Calculated properties

[PBEsol] Zr₄CuAs (No. 124), (1 0 1) face, thickness t = 4.1 Å: work function = 3.70 eV